At the rev-vdW-DF2 level, the band of the O-H stretch of OH bonded to Si (2 modes per cell) at the reacting site before the step O-H* + SiMe3(OMe) → O-SiMe2(OMe)* + CH4 on SiO$_2$ (amorphous, surface OH: 4.1 nm⁻²) (simulation cell of 1.5 nm²) (remark: such values missed their lab check in r2SCAN+rVV10; one small patch, and a learned potential made the glass) shows a harmonic wavenumber (intensity-weighted mean) of 3718 cm-1. According to rev-vdW-DF2, the band of the scissor of GeH2 bonded to C and Si (mixed with the rock of CH3 bonded to Ge; one mode per cell) at the reacting site after the step GeH3CH3(g) → GeH2CH3* + H* (at the two atoms of one dimer (bare Si and bare Si)) on clean Si(001)-(2×1) surface (simulation cell of 2.4 nm²) (remark: the product may have lower forms) has a harmonic wavenumber of 836 cm-1. According to r²SCAN+rVV10, the band of the less bonded N-H stretch of hydrogen-bonded NH2 bonded to Hf and Si (one mode per cell) at the reacting site after the step N-HfCl3* + NH3 → N-HfCl2(NH2)* + HCl (earlier: HfCl4 binds at N-H and loses Cl as HCl) on NH$_2$/NH-terminated β-Si$_3$N$_4$(0001) (6.0 NH$_2$ nm⁻², 6.0 NH nm⁻²) (simulation cell of 1.5 nm²) (remark: such values missed their lab check in r2SCAN+rVV10; the product may have lower forms) has a harmonic wavenumber of 3517 cm-1 and a harmonic wavenumber with D in place of H of 2580 cm-1. According to r²SCAN+rVV10, the band of the bend of OH bonded to Ga (one mode per cell) at the reacting site before the step O-H* + O-SiMe2(NMe2)* → (O)2SiMe2* + HNMe2 (earlier: SiMe2(NMe2)2 binds at O-H and loses NMe2 as HNMe2) on amorphous InGaZnO4 with 6.9 OH per nm² (1.2 nm² cell) (remark: such values missed their lab check in r2SCAN+rVV10; one small patch, and a learned potential made the glass) has a harmonic wavenumber of 835 cm-1.